Simulation summary

| Formula | Symmetry | Functional | Remark | Heat of formation [eV/atom] |
|---|---|---|---|---|
| Sn4PbSi3 | Amm2, No. 38 | TPSS | doubtful: it includes the strain energy of another functional's geometry | 0.2 |
| LuIrFeB2 | I-4m2, No. 119 | DFT-r2SCAN | - | -0.5 |
| Zn2SnSiAs4 | I-42m | PET-MAD-S 1.6 (machine-learned potential) | - | -0.3 |
| Ge7Si2C | R3m | DFT-PBEsol | - | 0.3 |
| Mg3CdHf4Pd6 | Pm | PET-OMat-S (machine-learned potential) | - | -0.5 |
| La5Zn3 | P63/mcm | DFT-HSE06 | doubtful: it includes the strain energy of another functional's geometry | -0.2 |
| CoNiRu6 | Cmmm | DFT-PBEsol | - | 0.5 |
| Ti2Ta3V3 | Immm | DFT-PBEsol | - | 0.0 |
| AgMnZnAsTe4 | I-4 | DFT-r2SCAN | - | -0.2 |
| TaHfW2 | Fm-3m | DFT-HSE06 | - | 0.1 |
| Pb2FeTaO6 | P4/mmm, No. 123 | MS2 | not the ground state; doubtful: the run may have ended in a false, metastable or unconverged electronic or spin state | -1.9 |
| AgCuIn2Bi4 | P3m1, No. 156 | DFT-PBEsol | - | 0.1 |
| Cu4CoSi2S7 | C2, No. 5 | DFT-PBEsol | not the ground state | -0.5 |
| ZrSn2PtSe8 | P2/m, No. 10 | BEEF-vdW | - | -0.5 |
| LaRuIrAsP | C2221, No. 20 | DFT-r2SCAN | - | -1.0 |
| Co3Ag2Cu2 | I4mm, No. 107 | DFT (LDA) | doubtful: it includes the strain energy of another functional's geometry | 0.3 |